Simulation summary

Formula  Space group  Case  Theory  Result  experiment
Mo3Te  Fm-3m  -  DFT-PBE  DOS near EF (about ±0.2 eV) 1.309 states/eV per atom  -
Al2LiPd  Fm-3m  -  DFT-PBE  DOS near EF (about ±0.2 eV) 0.226 states/eV per atom; average vF 10.71 10⁵ m/s  -
Ni  Fm-3m  -  r2SCAN+rVV10  DOS near EF (about ±0.2 eV) 1.264 states/eV per atom; average vF 3.463 10⁵ m/s; spin polarisation in the vicinity of the Fermi level -77.43 %; maximum local spin moment 0.737 μ_B  ordered moment 0.6 μB (fcc, for Ni, 0 K, neutron diffraction)
AsIn2N  R3m  biaxially strained by -3% in the (0001) plane, cell otherwise fixed  DFT-PBEsol  DOS near EF (about ±0.2 eV) 0.201 states/eV per atom; average vF 3.815 10⁵ m/s  -
Mo2S2Sb  P21/m  (001) in-plane biaxial strain of -1%  DFT-PBEsol  DOS near EF (about ±0.2 eV) 0.326 states/eV per atom; E_strain 2.433 meV per atom; half-trace of the in-plane stress tensor (compression negative) -1.964 GPa  -
rhodium aluminide (RhAl)  P3m1  -  DFT-r2SCAN  DOS near EF (about ±0.2 eV) 0.652 states/eV per atom; average vF 4.978 10⁵ m/s  -
PdTa  P4/nmm  -  LAK  DOS near EF (about ±0.2 eV) 0.463 states/eV per atom; average vF 5.000 10⁵ m/s  -
MnFePdNi5  P4/mmm  -1.5% biaxial strain in the (001) plane  DFT-PBEsol  DOS near EF (about ±0.2 eV) 0.777 states/eV per atom; spin polarisation in the vicinity of the Fermi level -34.31 %; maximum local spin moment 3.201 μ_B; E_strain 4.352 meV per atom; half-trace of the in-plane stress tensor (compression negative) -4.165 GPa  -
Br3I3K2W  R3m  -  DFT-PBEsol  DOS near EF (about ±0.2 eV) 1.008 states/eV per atom  -
theta-Ni2Si  P63/mmc  -  DFT-PBEsol  DOS near EF (about ±0.2 eV) 0.557 states/eV per atom  -
InLi2Ni  F-43m  (111) in-plane biaxial strain of +1.2%  DFT (LDA)  DOS near EF (about ±0.2 eV) 0.452 states/eV per atom; average vF 6.898 10⁵ m/s; E_strain 2.224 meV per atom; half-trace of the in-plane stress tensor (compression negative) 1.985 GPa  -
tungsten mononitride (WN)  I4/mmm  -  DFT (LDA)  DOS near EF (about ±0.2 eV) 0.398 states/eV per atom  -